According to r2SCAN + transition-state theory with r2SCAN vibrations, the Al-Ti compound Al<sub>2</sub>Ti (Cmmm, orthorhombic) (stoichiometric compound, cell setting with a < b) (remark: this method missed its lab check on diffusion in compounds; uses lower magnetic states in which it wasn't relaxed; a lower path may exist) has a local Arrhenius slope −k<sub>B</sub> ∂ln D/∂(1/T) at 300 °C for net-transport, non-tracer D of whole formula units along c of 4.21 eV, a log10[D<sub>f</sub>.u. (cm² s⁻¹)] for net mass transport, not tracer diffusion, at 100 °C, ∥ c of -56.5, a log10[D<sub>f</sub>.u. (cm² s⁻¹)] for net mass transport, not tracer diffusion, at 300 °C, ∥ c of -36.7, a log10[D<sub>f</sub>.u. (cm² s⁻¹)] for net mass transport, not tracer diffusion, at 400 °C, ∥ c of -31.2, a D<sub>0</sub> for net transport of whole formula units (not tracer), ∥ c of 2 cm²/s and an activation volume of the effective mass-transport diffusion coefficient of complete formula units, non-tracer, ∥ c of 1.06 atomic volumes.